Calculations on bulk SnO₂ (P42/mnm) in which Ta substitutes for 4.17 mol% of the Sn (dopant density 1.1×10²¹ cm⁻³) (without spin-orbit coupling, periodic arrangement of neutral dopant atoms, undoped bulk r2SCAN cell dimensions) with TASK on r²SCAN geometries (remark: not checked against measurements) yield an EF − EC (rigid-band approximation, undoped host at the same electron concentration) of 1.210 eV and a rigid-band DOS at EF of the host at the same n-type carrier concentration of 1.8e+21 per eV per cm³.
Calculations on SiC (polytype 4H, P63mc) with 7.6×10²⁰ cm⁻³ of Sb impurities at 1.56% occupancy of the C sublattice (periodically repeated neutral dopants, h site coordinated by 4 Si, r2SCAN lattice constants of the pristine host, site symmetry 3m, no SOC) with TASK on r²SCAN geometries (remark: not checked against measurements; another form is close in energy, and other methods may prefer it) yield an EF relative to the CB edge (undoped host, equal number of excess electrons, jellium countercharge) of 0.337 eV.
Calculations on In₂O₃:Ti (Ia-3, [Ti] = 9.5×10²⁰ cm⁻³, 3.12% of In sites) (charge-neutral periodic doping, site bonded to 6 oxygen atoms, cell fixed to the undoped r2SCAN lattice, dopant site symmetry 2, no spin-orbit interaction) with LAK on r²SCAN geometries (remark: not checked against measurements; another form is close in energy, and other methods may prefer it) yield an EF relative to the CB edge (undoped host, equal number of excess electrons, jellium countercharge) of 1.174 eV.
Calculations on InGaZnO4 (R3m) with Nb on 25% of the In sites (3.1×10²¹ cm⁻³) (crystal with Ga and Zn in separate layers, periodic array of neutral dopants, at the undoped r2SCAN lattice, site symmetry 3m, no spin-orbit coupling) with TASK on r²SCAN geometries (remark: not checked against measurements; another form is close in energy, and other methods may prefer it; dopant states pin the Fermi level, so the carrier count is an estimate) yield an EF − EC (rigid-band approximation, undoped host at the same electron concentration) of 0.918 eV and a rigid-band DOS at EF of the host at the same n-type carrier concentration of 1.5e+21 per eV per cm³.
Calculations on Y-substituted InGaZnO₄ (R3m, 25% of the Zn sublattice, 3.1×10²¹ cm⁻³) (non-SOC calculation, crystal with distinct Ga and Zn layers, ordered array of charge-neutral dopants, undoped lattice constants from r2SCAN) with LAK on r²SCAN geometries (remark: not checked against measurements) yield a Fermi level relative to the conduction band minimum of 1.893 eV.
With r2SCAN meta-GGA, we obtain for β-Ga₂O₃ (C2/m) containing Zr_Ga defects at 9.5×10²⁰ cm⁻³ (2.5% of all Ga sites) (neutral dopant in a periodic supercell, site coordinated by 6 O, undoped r2SCAN lattice parameters, without SOC) (remark: not checked against measurements) a Fermi level relative to the conduction band minimum of 1.013 eV.
With LAK on r²SCAN geometries, we obtain for Si3Ge (P-4m2) with Bi on 2.08% of the Si sites (7.5×10²⁰ cm⁻³) (ordered alloy, periodic array of neutral dopants, site beside 2 Si and 2 Ge, at the undoped r2SCAN lattice, site symmetry mm2, no spin-orbit coupling) (remark: not checked against measurements; another form is close in energy, and other methods may prefer it; the sampled k-points may miss some valleys) a Fermi level relative to the conduction band minimum of 0.294 eV.
Calculations on C2/m β-Ga₂O₃ with 4.17% Nb-for-Ga substitution (1.6×10²¹ dopants per cm³) (ordered neutral dopants, site CN = 6 (O neighbors), undoped-host lattice (r2SCAN), site sym. m, w/o SOC) with TASK on r²SCAN geometries (remark: not checked against measurements; dopant states pin the Fermi level, so the carrier count is an estimate) yield an EF − EC (rigid-band approximation, undoped host at the same electron concentration) of 0.358 eV and a rigid-band DOS at EF of the host at the same n-type carrier concentration of 7.9e+20 per eV per cm³.